Simulation summary

According to r2SCAN+D3(BJ)-ATM, the point defect Sb_Zn in Cd2 O6 W1 Zn1 [P21/c] (substituted fraction x = 1/4) has a ΔE_sub of 3.10 eV.

According to PBEsol, the (110) surface of Cu4 Rh1 Zn5 [P4/mmm] (6.3 Å slab) (remark: doubtful: the cells may differ in a second way, such as a distortion that only some of them made, so their differences needn't come from the stated change) has an electron work function of 4.80 eV.

At the SevenNet-0 (machine-learned potential) level, the neutral point defect V_Cu in Cu4 Pd1 Sb1 [F-43m] (24 atoms per supercell, pure elements as reference) shows a formation energy E_f of 0.17 eV.

At the SG4 level, the point defect Sc_Zr in Ag1 Cu1 Zr1 [P-6m2] (substituted fraction x = 1/12) (remark: doubtful: it includes the strain energy of another functional's geometry) shows a ΔE_sub of 0.07 eV.

According to LDA, the neutral point defect V_In (next to 2 N) in As1 In3 N1 P1 [Cm] (36-atom simulation cell) (remark: doubtful) has a total spin moment ms of the cell of 0.000 μ_B and a largest atomic spin magnetic moment of 0.000 μ_B.

According to MACE-MPA-0+D3(BJ) (machine-learned potential), a free-standing 2D crystal of Mg1 O4 Sn3 [C2/m] (2 ML) has a cleavage energy Ecl of 0.54 J/m2.

According to DD-r2SCANH, Al2 In1 N6 Sc3 [Pmmm] has a calculated largest spacing between adjacent energy levels near the Fermi level of 2.037 eV and a calculated gap between the highest occupied and lowest unoccupied levels of 2.037 eV.

According to PET-MAD-S 1.6 (machine-learned potential), the neutral point defect As_i in As1 P2 Pd3 Sr2 [Immm] (32 atoms per supercell, pure elements as reference) has a formation energy E_f of 2.02 eV.